Calculated properties

OH/H-terminated Si(100)-(2×1) (one of each per dimer, all OH on the same side of the dimer row), Ti atom (bonded to 4 Br, and to O of the surface) of intact adsorbed TiBr4, adsorption density 0.85 nm⁻² / r2SCAN+rVV10 (remark: the surface is metastable, as it has a lower form) / shortest Ti–Br bond length: 2.36 Å / Ti-Br bond length (max): 2.40 Å / adsorbate–surface Ti–O bond length: 2.17 Å / perpendicular height above the outermost heavy atom of the adsorbate-free substrate: 1.8 Å